Compound  Symmetry  Functional  Volume per atom [A^3/atom]
orthorhombic CuPt  Cmmm  DFT (PBE)  14.1